DFT results

## ScC3O6H3 [R3m]
MACE-MPA-0 (machine-learned potential) results
remark: without LO-TO splitting
highest Γ-point phonon frequency: 3040 1/cm

## SrH4O2Cl2 [C2/m]
DFT-r2SCAN results
average high-frequency dielectric constant: 2.257
mean long-wavelength refractive index: 1.502
measured: SrH4O2Cl2 (C2/c): refractive index 1.594 (at 589 nm)